{"formula": "gaseous MoCp(CO)", "case": "name: carbonyl(cyclopentadienyl)molybdenum", "xc": "B2GP-PLYP-D3(BJ)//ωB97X-D3(BJ)", "remark": "not checked against measurements; a ground state's spin is unsure; spin-contaminated", "vertical electron affinity [eV]": 0.69, "adiabatic electron affinity (EA_a) [eV]": 0.64}
{"formula": "rock-salt LaSb", "sg": "Fm-3m", "case": "r2SCAN structure", "xc": "r2SCAN with spin–orbit coupling + Boltzmann transport with a constant mean free path", "remark": "the same calculation in r2SCAN missed its lab check; without dispersion, so weakly bound layers or chains may lie too far apart; its Fermi surface is small, so slight doping could change this greatly", "low-field ordinary Hall constant at 295 K (positive if hole-like) [×10⁻¹⁰ m³/C]": -75.3}